When a surface O atom (bonded to 2 Si; 1.4 Å below the surface's top heavy atom; one of 4 alike) of SiO2(101) (α-cristobalite, 4.9 F nm⁻²) is calculated with r²SCAN+rVV10, the O–Si bond length is 1.61 Å.

We ran ωB97X-D3(BJ) on gaseous SeO2⁺ (doublet, cation of: selenium dioxide) and found that its harmonic vibrational wavenumber (mode 1 of 3, in increasing order) is 265 cm⁻¹, its harmonic vibrational wavenumber (mode 2 of 3, in increasing order) is 738 cm⁻¹ and its harmonic vibrational wavenumber (mode 3 of 3, in increasing order) is 1124 cm⁻¹.

We ran optB88-vdW//rev-vdW-DF2 on CH3NCCH2(ads) → CH3NCCH(ads) + H(ads) on the Ru(10-11) surface (remark: not checked against measurements) and found that its reaction energy for separately adsorbed reactants and products is -0.14 eV.

When gaseous GeClI3 (name: chlorotriiodogermane) is calculated with r²SCAN-D4//ωB97X-D3(BJ) (remark: not checked against measurements; probably a little low, as the bonds to iodine come out too short), the vertical electron affinity (VEA) is 1.74 eV and the first VDE of the corresponding monoanion is 3.13 eV.

We ran scalar-relativistic r²SCAN on an isolated pair of neutral Zr and La atoms (lowest electronic state found, classical scattering by the repulsive part of the potential, Zr striking La at rest, by laboratory energy) (remark: not checked against measurements) and found that its elastic stopping cross section at 166 eV is 437 eV Å², its elastic stopping cross section at 497 eV is 837 eV Å², its elastic stopping cross section at 1657 eV is 1520 eV Å² and its elastic stopping cross section at 4970 eV is 2460 eV Å².

We ran optB88-vdW//rev-vdW-DF2 on dissociation of adsorbed SiCl2F into adsorbed SiClF and an adsorbed Cl atom on Si-terminated PtSi(011) (axes b < a < c) (remark: the same calculation in rev-vdW-DF2 missed its lab check) and found that its forward barrier Ea,fwd, referenced to the adsorbed reactant is 0.38 eV.

When Sn-doped GaN (P63mc, 2.78% of Ga sites substituted, 1.2×10²¹ cm⁻³) (periodically doped with neutral impurities, r2SCAN cell parameters from before doping, excluding SOC) is calculated with TASK on r²SCAN geometries (remark: the same calculation in HSE06 missed its lab check), the calculated energy gap change due to doping, between the band edges of host character is -0.169 eV.

When CH3CH2CH2* → CH3CH2CH* + H* on the Ni/Si-terminated NiSi(010) surface (lattice parameters b < a < c) is calculated with r²SCAN+rVV10//rev-vdW-DF2 (remark: not checked against measurements), the reaction energy for separately adsorbed reactants and products is -0.17 eV.

We ran r²SCAN on HSE06 geometries on a Va(Ga)-Va(P) pair in GaP (gallium phosphide) (charge -3, spin 1/2, about Cs symmetry, nucleus: Ga with 3 P at 2.39 to 2.41 Å, with the most spin) (remark: the isotropic part lacks core polarization; in a test radical the isotropic part was over 25% off the all-electron value) and found that its gallium-69 contact hyperfine constant is 2275 MHz and its b(⁶⁹Ga) (axial hf term, A∥ = a + 2b) is 73.7 MHz.

When a P(Ga) center in CuAu-ordered GaAlAs2 (alloy with ordered site occupancies) is calculated with DD-RSH-CAM, the ZPL (h⁺ capture at q = 0) is 1.14 eV, the reorganization energy for hole capture by the q = 0 defect is 1.07 eV, the mean energy of the phonons coupled to hole capture by a centre of charge 0 is 8 meV, the HR factor S, lower limit (h⁺ capture, charge state 0) is 139.2 and the classical hole capture barrier (q = 0) is 0.00 eV.

When a Va(Si) center in ScSi (scandium monosilicide) (#63) is calculated with PBEsol + dilute-defect thermodynamics (remark: the same calculation in r2SCAN missed its lab check on diffusion in compounds), the effective defect formation energy E_f,eff from the local Arrhenius slope of concentration at 300 °C, stoichiometric compound is 2.27 eV, the apparent defect formation energy at 300 °C, 0.2 at.% excess Sc is 0.16 eV and the apparent defect formation energy at 300 °C, 0.2 at.% excess Si is 3.58 eV.

When Hf(NO3)4 adsorbed on a full inhibitor layer of butanethiol (bound by BuSH → C4H9S* + ½ H2; 6.1 per nm²), less one molecule per cell, on pristine Cu(111) (1.48 nm² supercell) is calculated with transition-state theory on optB88-vdW//r²SCAN+rVV10 (remark: not checked against measurements; the adsorbed precursor is ionized, so this holds only at about one per cell; with estimated vibrations), the Arrhenius activation energy Ea,des for desorption of the intact molecule, T = 250 °C is 1.12 eV, the log10 of the rate coefficient for molecular desorption in s⁻¹ at 150 °C is 4.3, the log10 of the rate coefficient for molecular desorption in s⁻¹ at 250 °C is 6.8 and the log10 of the rate coefficient for molecular desorption in s⁻¹ at 350 °C is 8.6.

We ran RPBE//r²SCAN+rVV10 on the reaction N-H* + Hf(NMe2)4 → N-Hf(NMe2)3* + HNMe2 (first ligand exchange) on TiN(111), with a full layer of NH in the places of the next N (0.93 nm² cell) (remark: r2SCAN+rVV10 missed its lab check on barriers; crowded by its periodic images; includes a rearrangement after desorption) and found that its overall energy barrier including desorption (largest rise from any state to a later one) is 2.65 eV.

We ran r²SCAN on an O atom (bonded to 1 In and 3 Zn; to 2 In and 2 Zn without the defect; 2.48 Å from the defect) at interstitial H (charge -1; as a hydroxyl; nearest metals Zn at 2.4 Å, Zn at 2.5 Å, Zn at 2.6 Å, Zn at 2.6 Å and Zn at 2.7 Å) in amorphous InZnO_x (In/Zn = 1/3) (remark: not checked against measurements; a learned potential made the glass; it may ionize in a larger cell; metals trap two of the electrons, and in HSE06 such forms are almost never as stable as charge +1; without the cell's charged background, about 0.2 eV higher per unit of positive charge; with the core hole its sign may differ) and found that its initial-state O 1s core-level binding energy shift relative to the O average in the defect-free film is 0.18 eV and its O 1s binding energy shift in the initial-state approximation, relative to the same atom without the defect is -0.22 eV.

We ran r²SCAN+rVV10 on H2S on clean α-MoO3(010) (intact molecule, surface coverage 0.77 nm^-2) (remark: not checked against measurements) and found that its E_slab+ads − E_slab − E_ads,free is -0.24 eV.

When a single F-for-O substitution in amorphous-phase In2O3 (O site with original O–In bond lengths of 2.05, 2.11, 2.20 and 2.23 Å, EF at the CBM, referenced to ½F2 and ½O2) is calculated with r²SCAN (remark: a learned potential made the glass; not checked against measurements; one site in one model), the charged-state formation energy (q = +1) is -1.59 eV.